compound & system & functional & remark & result \\
\hline
tellurobismuthite (Bi2Te3) & carbon at the bismuth position & r2SCAN+rVV10 with HSE06 band edges & unreliable, as a larger cell changes the relaxation energy greatly; this method missed its lab check on levels & lattice relaxation energy for hole capture by the -1 charge state 0.22 eV; average vibrational quantum for hole capture by a center of charge -1 25 meV \\
monoclinic ZrO2 & aluminum at the zirconium position, μ_tot(q = +1) = 2 μB, μ_tot(q = 0) = 1 μB & HSE06 & the same atoms are lower as another defect; from an extrapolated curve; such values missed their lab check & reorganisation energy λ for q = +1, starting at the q = 0 equilibrium geometry 1.02 eV; Huang–Rhys factor S for relaxation in charge state +1 from the geometry of charge state 0 24 \\